Computed values

Task: estimate the r2SCAN0 result for Y₈MnAl₇O₂₄ (P1̄) (remark: the magnetic order is undecided).
Answer: maximum on-site magnetic moment 3.32 μB and μ_0M_s 0.11 T

Task: estimate the r2SCAN+U result for MnV2O5 (Cmcm).
Answer: maximum on-site magnetic moment 3.94 μB, μ_0M_s 0.00 T and energy advantage of parallel spin alignment over the best alternative arrangement -12 meV per magnetic atom

Q: What does r2SCAN+U give for Ba₂₄TiV₇O₄₀ (I4̄m2) (remark: the magnetic order is undecided)?
A: The maximum on-site magnetic moment is 0.72 μB, the μ_0M_s is 0.01 T and the energy advantage of parallel spin alignment over the best alternative arrangement is 0.0 meV per magnetic atom.

Q: What does r2SCAN+U give for Cu5O2(AsO4)2 (P-1)?
A: The maximum on-site magnetic moment is 0.72 μB, the μ_0M_s is 0.00 T and the energy advantage of parallel spin alignment over the best alternative arrangement is -19 meV per magnetic atom.

Q: What does r2SCAN meta-GGA give for MnCo2 (P-3m1)?
A: The maximum on-site magnetic moment is 3.40 μB, the μ_0M_s is 2.37 T, the magnitude of the spin polarization at the Fermi level is 50 % and the energy advantage of parallel spin alignment over the best alternative arrangement is 190 meV per magnetic atom.

Task: estimate the r2SCAN meta-GGA result for Zr₆FeTe₂ (P6̄2m) (remark: the magnetic order is undecided).
Answer: maximum on-site magnetic moment 1.81 μB, μ_0M_s 0.08 T and magnitude of the spin polarization at the Fermi level 4 %

Task: estimate the r2SCAN meta-GGA result for FeNb4Se8 (P63/mmc).
Answer: maximum on-site magnetic moment 3.24 μB, μ_0M_s 0.14 T, magnitude of the spin polarization at the Fermi level 4 % and energy advantage of parallel spin alignment over the best alternative arrangement 5 meV per magnetic atom

Q: What does r2SCAN meta-GGA give for Cu2CoF9 (P-3m1) (remark: the magnetic order is undecided)?
A: The maximum on-site magnetic moment is 2.86 μB and the μ_0M_s is 0.00 T.

Q: What does r2SCAN meta-GGA give for orthorhombic YbCoO₃ (remark: the magnetic order is undecided)?
A: The maximum on-site magnetic moment is 0.91 μB and the μ_0M_s is 0.23 T.

Q: What does r2SCAN meta-GGA give for LaFeGeH (P4/nmm)?
A: The maximum on-site magnetic moment is 2.81 μB, the μ_0M_s is 0.00 T, the magnitude of the spin polarization at the Fermi level is 0.00 % and the energy advantage of parallel spin alignment over the best alternative arrangement is -101 meV per magnetic atom.

Task: estimate the r2SCAN+rVV10 result for Gd₃Pd₄Si₄ (Immm).
Answer: maximum on-site magnetic moment 7.12 μB, μ_0M_s 0.00 T, magnitude of the spin polarization at the Fermi level 0.00 % and energy advantage of parallel spin alignment over the best alternative arrangement -10 meV per magnetic atom

Task: estimate the r2SCAN meta-GGA result for MgVO₃ (Cmcm).
Answer: maximum on-site magnetic moment 0.71 μB, μ_0M_s 0.00 T and energy advantage of parallel spin alignment over the best alternative arrangement -1 meV per magnetic atom

Task: estimate the r2SCAN meta-GGA result for Lu₂Mn₃Si₅ (P4/mnc) (remark: the magnetic order is undecided).
Answer: maximum on-site magnetic moment 2.25 μB, μ_0M_s 0.13 T, magnitude of the spin polarization at the Fermi level 12 % and energy advantage of parallel spin alignment over the best alternative arrangement -44 meV per magnetic atom

Q: What does r2SCAN meta-GGA give for Mn₃FeAl₄ (P4/mmm)?
A: The maximum on-site magnetic moment is 3.15 μB, the μ_0M_s is 0.06 T, the magnitude of the spin polarization at the Fermi level is 18 % and the energy advantage of parallel spin alignment over the best alternative arrangement is -38 meV per magnetic atom.

Task: estimate the r2SCAN+U result for Y₃WO₇ (Cmcm) (remark: the magnetic order is undecided).
Answer: maximum on-site magnetic moment 0.45 μB, μ_0M_s 0.08 T and energy advantage of parallel spin alignment over the best alternative arrangement 0.0 meV per magnetic atom

Q: What does r2SCAN meta-GGA give for Sc₅MgCo₄ (P4/mmm)?
A: The maximum on-site magnetic moment is 1.27 μB, the μ_0M_s is 0.10 T, the magnitude of the spin polarization at the Fermi level is 38 % and the energy advantage of parallel spin alignment over the best alternative arrangement is 6 meV per magnetic atom.

Task: estimate the r2SCAN meta-GGA result for Mn (Im3̄m).
Answer: maximum on-site magnetic moment 3.83 μB, μ_0M_s 0.00 T, magnitude of the spin polarization at the Fermi level 0.00 % and energy advantage of parallel spin alignment over the best alternative arrangement -259 meV per magnetic atom
Measurements on Mn (α-Mn, I-43m) find an ordered moment of 1.9 μB (for Mn, first of four inequivalent Mn sites).

Task: estimate the r2SCAN meta-GGA result for MnAl₅ (P6̄2m).
Answer: maximum on-site magnetic moment 2.89 μB, μ_0M_s 0.00 T, magnitude of the spin polarization at the Fermi level 0.00 % and energy advantage of parallel spin alignment over the best alternative arrangement -199 meV per magnetic atom

Task: estimate the r2SCAN meta-GGA result for In36TcTe18Se17 (P3m1) (remark: the magnetic order is undecided).
Answer: maximum on-site magnetic moment 2.77 μB, μ_0M_s 0.01 T and energy advantage of parallel spin alignment over the best alternative arrangement 0.0 meV per magnetic atom

Task: estimate the r2SCANh result for Sr₅Cd₃ (I4/mcm) (remark: the magnetic order is undecided).
Answer: maximum on-site magnetic moment 0.25 μB, μ_0M_s 0.00 T and energy advantage of parallel spin alignment over the best alternative arrangement -11 meV per magnetic atom

Q: What does r2SCAN+U give for TlCrF₄ (C2/c)?
A: The maximum on-site magnetic moment is 2.37 μB, the μ_0M_s is 0.00 T and the energy advantage of parallel spin alignment over the best alternative arrangement is -5 meV per magnetic atom.

Task: estimate the r2SCAN meta-GGA result for NpAl₂Ge (P4/mmm).
Answer: maximum on-site magnetic moment 3.39 μB, μ_0M_s 0.00 T, magnitude of the spin polarization at the Fermi level 0.00 % and energy advantage of parallel spin alignment over the best alternative arrangement -142 meV per magnetic atom

Task: estimate the r2SCAN+U result for orthorhombic CaMnO₃.
Answer: maximum on-site magnetic moment 2.53 μB, μ_0M_s 0.00 T and energy advantage of parallel spin alignment over the best alternative arrangement -20 meV per magnetic atom
Experimentally, it has an ordered moment of 2.6 μB (perovskite, for Mn, neutron diffraction).

Task: estimate the r2SCAN+rVV10 result for NbIn₃₁Sb₃₂ (P4̄3m).
Answer: maximum on-site magnetic moment 1.29 μB, μ_0M_s 0.00 T and energy advantage of parallel spin alignment over the best alternative arrangement -3 meV per magnetic atom

Task: estimate the r2SCAN+U result for Ba16Co15MnO48 (P-1) (remark: the magnetic order is undecided).
Answer: maximum on-site magnetic moment 2.54 μB and μ_0M_s 0.00 T

Task: estimate the r2SCAN meta-GGA result for Al₇CrRu₈O₃₂ (P1̄) (remark: the magnetic order is undecided).
Answer: maximum on-site magnetic moment 1.77 μB, μ_0M_s 0.00 T and energy advantage of parallel spin alignment over the best alternative arrangement -139 meV per magnetic atom

Q: What does r2SCAN+U give for Y₇Ni₄ScF₃₂ (Cm) (remark: the magnetic order is undecided)?
A: The maximum on-site magnetic moment is 1.74 μB, the μ_0M_s is 0.00 T and the energy advantage of parallel spin alignment over the best alternative arrangement is 0.0 meV per magnetic atom.

Task: estimate the r2SCAN+U result for Cu₂NiSiO₅ (C2/m).
Answer: maximum on-site magnetic moment 1.71 μB, μ_0M_s 0.00 T and energy advantage of parallel spin alignment over the best alternative arrangement -6 meV per magnetic atom

Q: What does PBE0 give for CuSi₁₅N₃₂ (R3̄) (remark: the magnetic order is undecided)?
A: The maximum on-site magnetic moment is 0.42 μB and the μ_0M_s is 0.03 T.

Q: What does r2SCAN meta-GGA give for GdPdIn (Pnma) (remark: the magnetic order is undecided)?
A: The maximum on-site magnetic moment is 7.11 μB, the μ_0M_s is 0.00 T, the magnitude of the spin polarization at the Fermi level is 0.00 % and the energy advantage of parallel spin alignment over the best alternative arrangement is -4 meV per magnetic atom.

Task: estimate the r2SCAN meta-GGA result for Zr2Fe12P7 (P-6) (remark: the magnetic order is undecided).
Answer: maximum on-site magnetic moment 2.36 μB, μ_0M_s 0.00 T, magnitude of the spin polarization at the Fermi level 0.00 % and energy advantage of parallel spin alignment over the best alternative arrangement -64 meV per magnetic atom

Task: estimate the r2SCAN meta-GGA result for ZnSc₃N₂ (P6₃/mmc).
Answer: maximum on-site magnetic moment 0.03 μB, μ_0M_s 0.02 T and magnitude of the spin polarization at the Fermi level 26 %